Simulation summary

- hexagonal beryllia (BeO) (#176): MS-B86bl relative energy E_rel (reference: P42/mnm structure) 38.77 meV per atom